First-principles data

trigonal W2CO (space group No. 156), (11-20)-oriented surface, film thickness 4.4 Å
functional: GGA-PBE
remark: doubtful: it includes the strain energy of another functional's geometry
E_surf: 1.44 J m-2

YSc4N5 (space group C2/m), (100) surface, 14.1 Å film
functional: MACE-MPA-0 (machine-learned potential)
E_surf: 2.56 J m-2

CuPt-ordered In0.5Ga0.5Sb (space group No. 160), (11-20)-oriented surface, film thickness 8.9 Å
functional: GGA-PBEsol
E_surf: 0.45 J m-2

tetragonal TiSb2 (space group No. 140), (101)-oriented surface, film thickness 10.8 Å
functional: GGA-PBEsol
E_surf: 1.09 J m-2

Fe2CoNi (space group P4/mmm), (110) surface, 4.1 Å film
functional: GGA-PBEsol
remark: doubtful: the cells may differ in a second way, such as a distortion that only some of them made, so their differences needn't come from the stated change
E_surf: 2.24 J m-2

orthorhombic ordered Zr0.5Ti0.5O2 (space group No. 26), (110)-oriented surface, film thickness 10.8 Å
functional: rigid-ion Morse (force field)
E_surf: 0.83 J m-2

cubic YSn3 (space group No. 221), (111)-oriented surface, film thickness 5.3 Å
functional: DFT-LDA
E_surf: 0.70 J m-2

Si2N2O (space group Cmc21), (110) surface, 4.7 Å film
functional: r²SCAN
E_surf: 1.99 J m-2

orthorhombic CoPtGeSi (space group No. 31), (100)-oriented surface, film thickness 5.2 Å
functional: GGA-PBE
remark: doubtful: it includes the strain energy of another functional's geometry
E_surf: 1.63 J m-2

trigonal GaAl2As3 (space group No. 156), (11-20)-oriented surface, film thickness 6.0 Å
functional: PET-OMat-S (machine-learned potential)
E_surf: 0.69 J m-2

trigonal ordered Ga0.5Al0.5P (space group No. 156), (11-20)-oriented surface, film thickness 5.8 Å
functional: GGA-PBE
E_surf: 0.79 J m-2

BAlN2 (space group Pmn21), (010) surface, 5.0 Å film
functional: PET-MAD-S 1.6 (machine-learned potential)
E_surf: 6.00 J m-2

trigonal Cd2HgSeTe2 (space group No. 156), (11-20)-oriented surface, film thickness 4.5 Å
functional: PET-MAD-S 1.6 (machine-learned potential)
E_surf: 0.21 J m-2

rhombohedral Ti4C3N (space group No. 166), (11-20)-oriented surface, film thickness 7.6 Å
functional: PET-OMAD-S (machine-learned potential)
E_surf: 3.72 J m-2

orthorhombic TaWMo (space group No. 42), (010)-oriented surface, film thickness 6.9 Å
functional: EAM (force field)
E_surf: 2.25 J m-2

Ti2N2O (space group Cmc21), (010) surface, 12.0 Å film
functional: MACE-MPA-0+D3(BJ) (machine-learned potential)
E_surf: 1.48 J m-2